Simulation summary

r²SCAN with a full core hole predicts that an O atom (neighbours Ga at 1.84 Å (which has 4 O), Zn at 1.94 Å (4 O), In at 2.14 Å (6 O); 3.08 Å from the defect) at an O vacancy (charge +2; the missing O was bonded to 1 Ga and 2 Zn; nearest metals Ga at 2.0 Å, Zn at 2.1 Å, Zn at 2.7 Å, Ga at 3.1 Å and Ga at 3.1 Å) in amorphous InGaZnO4 cooled from the melt at 3 K/ps (remark: such values missed their lab check; a learned potential made the glass; the structure isn't a minimum in HSE06; includes a lasting rearrangement of the glass) has a chemical shift of the O K absorption edge onset vs. the same atom with the defect absent of -0.38 eV and an E_centroid(with defect) − E_centroid(without defect) for the same atom's O K-edge absorption of -0.09 eV.